At the rev-vdW-DF2 level, the band of the bend of OH bonded to Mo (one mode per cell) at the reacting site before the step O-MoCl3(OH)* + H2O → O-MoCl2(OH)2* + HCl (earlier: MoCl5 binds at O-H and loses Cl as HCl, then H2O replaces the grafted group's Cl with OH, releasing HCl) on OH-terminated α-cristobalite SiO<sub>2</sub>(101) with 4.9 single Si-OH groups per nm² (1.6 nm² supercell) (remark: not checked against measurements) shows an IR band intensity per simulation cell (electric field along the surface normal) of 0.2 km/mol.